Compound	Symmetry	Functional	Result
Bi2RbF8	#12	r²SCAN	interband contribution to ε2 at 3 eV 0.24; interband contribution to ε2 at 5 eV 1.2
La2PSe	R-3m	r2SCAN+rVV10	interband contribution to ε2 at 3 eV 4.9; interband contribution to ε2 at 5 eV 7.9
Pd3La2Sb	#194	r²SCAN	interband contribution to ε2 at 3 eV 13; interband contribution to ε2 at 5 eV 7.5
Cu2Ba3Ge4	#12	r²SCAN	interband contribution to ε2 at 3 eV 11; interband contribution to ε2 at 5 eV 7.2
Ca2Pd4Zn5	Fmmm	r²SCAN	interband contribution to ε2 at 3 eV 7.5; interband contribution to ε2 at 5 eV 4.8
YSc3Pt2	Pmc21	r²SCAN	interband contribution to ε2 at 3 eV 8.6; interband contribution to ε2 at 5 eV 11
ZnIrHf2	#11	r²SCAN	interband contribution to ε2 at 0.5 eV 42; interband contribution to ε2 at 0.75 eV 39; interband contribution to ε2 at 1 eV 32; interband contribution to ε2 at 1.25 eV 31; interband contribution to ε2 at 1.5 eV 25; interband contribution to ε2 at 2 eV 20
Y6SnP3S2	C2/m	r²SCAN	interband contribution to ε2 at 0.5 eV 18; interband contribution to ε2 at 0.75 eV 8.9; interband contribution to ε2 at 1 eV 7.4; interband contribution to ε2 at 1.25 eV 8.2; interband contribution to ε2 at 1.5 eV 8.2; interband contribution to ε2 at 2 eV 5.8
Al3FeYb2	#166	r²SCAN	interband contribution to ε2 at 3 eV 11; interband contribution to ε2 at 5 eV 8.0
AlTi4N2S	P-6m2	r²SCAN	interband contribution to ε2 at 3 eV 12; interband contribution to ε2 at 5 eV 9.6
Au2NiSc	#119	r²SCAN	interband contribution to ε2 at 0.5 eV 6.7; interband contribution to ε2 at 0.75 eV 8.0; interband contribution to ε2 at 1 eV 11; interband contribution to ε2 at 1.25 eV 22; interband contribution to ε2 at 1.5 eV 27; interband contribution to ε2 at 2 eV 27
Pt2Pd4Ni	#65	r²SCAN	interband contribution to ε2 at 0.5 eV 149; interband contribution to ε2 at 0.75 eV 89; interband contribution to ε2 at 1 eV 57; interband contribution to ε2 at 1.25 eV 38; interband contribution to ε2 at 1.5 eV 30; interband contribution to ε2 at 2 eV 19
Pd12YLa3	#123	r²SCAN	interband contribution to ε2 at 0.5 eV 4.3; interband contribution to ε2 at 0.75 eV 1.1; interband contribution to ε2 at 1 eV 0.58; interband contribution to ε2 at 1.25 eV 0.53; interband contribution to ε2 at 1.5 eV 1.3; interband contribution to ε2 at 2 eV 18
ordered Zr0.75Ti0.25Sb0.5P0.5	#156	r²SCAN	interband contribution to ε2 at 3 eV 19; interband contribution to ε2 at 5 eV 9.0
Al2ZnNi4Y	#166	r²SCAN	interband contribution to ε2 at 3 eV 7.2; interband contribution to ε2 at 5 eV 6.2
AuAgHf2	#99	r²SCAN	interband contribution to ε2 at 3 eV 19; interband contribution to ε2 at 5 eV 6.9
Co2NdGe2	#139	r²SCAN	interband contribution to ε2 at 0.5 eV 53; interband contribution to ε2 at 0.75 eV 29; interband contribution to ε2 at 1 eV 21; interband contribution to ε2 at 1.25 eV 17; interband contribution to ε2 at 1.5 eV 14; interband contribution to ε2 at 2 eV 13
Rh6CaGe3Si	#187	r²SCAN	interband contribution to ε2 at 3 eV 14; interband contribution to ε2 at 5 eV 8.2
RhNiLaSi2	#119	r²SCAN	interband contribution to ε2 at 3 eV 10; interband contribution to ε2 at 5 eV 8.5
Al2Zn2AgCa	#164	r²SCAN	interband contribution to ε2 at 3 eV 14; interband contribution to ε2 at 5 eV 4.3
EuCuSb	P63/mmc	r²SCAN	interband contribution to ε2 at 0.5 eV 18; interband contribution to ε2 at 0.75 eV 9.5; interband contribution to ε2 at 1 eV 5.7; interband contribution to ε2 at 1.25 eV 2.5; interband contribution to ε2 at 1.5 eV 2.5; interband contribution to ε2 at 2 eV 16
InCu3La4	#25	r²SCAN	interband contribution to ε2 at 0.5 eV 69; interband contribution to ε2 at 0.75 eV 51; interband contribution to ε2 at 1 eV 36; interband contribution to ε2 at 1.25 eV 30; interband contribution to ε2 at 1.5 eV 28; interband contribution to ε2 at 2 eV 19
Ag3PtSr2	#8	r²SCAN	interband contribution to ε2 at 3 eV 8.3; interband contribution to ε2 at 5 eV 3.4
InPd	#198	r²SCAN	interband contribution to ε2 at 0.5 eV 70; interband contribution to ε2 at 0.75 eV 21; interband contribution to ε2 at 1 eV 19; interband contribution to ε2 at 1.25 eV 29; interband contribution to ε2 at 1.5 eV 30; interband contribution to ε2 at 2 eV 20
Y3IrAl3SnGe	P-6	r²SCAN	interband contribution to ε2 at 0.5 eV 13; interband contribution to ε2 at 0.75 eV 6.0; interband contribution to ε2 at 1 eV 9.1; interband contribution to ε2 at 1.25 eV 14; interband contribution to ε2 at 1.5 eV 17; interband contribution to ε2 at 2 eV 18
CuMg3Y3Ge2	#189	r²SCAN	interband contribution to ε2 at 3 eV 12; interband contribution to ε2 at 5 eV 6.8
ScBi3Ba4O12	#229	r²SCAN	interband contribution to ε2 at 3 eV 1.7; interband contribution to ε2 at 5 eV 3.4
ZnNbTi2N	#123	r²SCAN	interband contribution to ε2 at 0.5 eV 63; interband contribution to ε2 at 0.75 eV 45; interband contribution to ε2 at 1 eV 28; interband contribution to ε2 at 1.25 eV 24; interband contribution to ε2 at 1.5 eV 23; interband contribution to ε2 at 2 eV 27
Y2NiZn3	Pmm2	r²SCAN	interband contribution to ε2 at 0.5 eV 108; interband contribution to ε2 at 0.75 eV 58; interband contribution to ε2 at 1 eV 37; interband contribution to ε2 at 1.25 eV 24; interband contribution to ε2 at 1.5 eV 15; interband contribution to ε2 at 2 eV 10
Ga2Rh3Y	#191	r²SCAN	interband contribution to ε2 at 0.5 eV 67; interband contribution to ε2 at 0.75 eV 41; interband contribution to ε2 at 1 eV 50; interband contribution to ε2 at 1.25 eV 33; interband contribution to ε2 at 1.5 eV 21; interband contribution to ε2 at 2 eV 20
Sc2SbS	#166	r²SCAN	interband contribution to ε2 at 0.5 eV 15; interband contribution to ε2 at 0.75 eV 12; interband contribution to ε2 at 1 eV 12; interband contribution to ε2 at 1.25 eV 17; interband contribution to ε2 at 1.5 eV 12; interband contribution to ε2 at 2 eV 10
ZnPd2Ti	#59	r²SCAN	interband contribution to ε2 at 3 eV 16; interband contribution to ε2 at 5 eV 8.0